Computed values

bare Ru(0001) surface relative to amorphous HfO2 with 6.7 OH nm⁻², initial uptake of HfCl4 after the inhibitor N,N-dimethylaniline (100 Pa; a full layer wherever it stays), 10 Pa precursor partial pressure
functional: transition-state theory on rev-vdW-DF2//r2SCAN+rVV10 (no better than guessing on published processes)
remark: this method missed its lab check on sticking probabilities; first steps on ideal surfaces, not a film's selectivity; one patch of a glass that a learned potential made; the limits are for a further step that takes 1 s or no time; this approach missed its lab check on selectivity; uptake on HfO2 may be too high; uptake on Ru(0001) is rough
lower bound on the base-10 logarithm of the uptake rate on Ru(0001) relative to HfO2 at 150 °C: -21.3
lower bound on the base-10 logarithm of the uptake rate on Ru(0001) relative to HfO2 at 250 °C: -20.5
lower bound on the base-10 logarithm of the uptake rate on Ru(0001) relative to HfO2 at 350 °C: -19.9
upper bound for the uptake rate on Ru(0001) relative to that on HfO2, as log10, at 150 °C: -17.6
upper bound for the uptake rate on Ru(0001) relative to that on HfO2, as log10, at 250 °C: -15.0
upper bound for the uptake rate on Ru(0001) relative to that on HfO2, as log10, at 350 °C: -13.1